First-principles data

In3Ni2 (P-3m1), biaxially strained by -2% in the (0001) plane by LDA (remark: doubtful) -> E_strain 9.693 meV atom⁻¹